Computed values

the polar Pca2₁ phase of Hf0.5Zr0.5O2 with 6.25 cat.% Ce (one Hf15Zr15Ce2O64 quasi-random supercell as a single-domain (001) film, equibiaxial strain of 0%, Voigt axes set with 1 on the long axis and 3 on the polarization vector counted from the fluorite structure) was studied in LDA (remark: not checked against measurements), where its e33 equals -1.70 C m⁻², its e31 equals -1.17 C m⁻², its e32 equals -1.53 C m⁻², its e15 equals -0.12 C m⁻² and its e24 equals 0.75 C m⁻².
Within r2SCAN+rVV10, wurtzite AlN with Be on 12.5% of the cation sites and compensating vacancies on 4.17% of the N sites (stress-free, one quasi-random Al42Be6N46 cell, single domain) (remark: not checked against measurements) is found to have an e33 of 1.44 C m⁻², an e31 of -0.56 C m⁻², an e15 of -0.27 C m⁻² and an effective e31 of a clamped film of -0.99 C m⁻².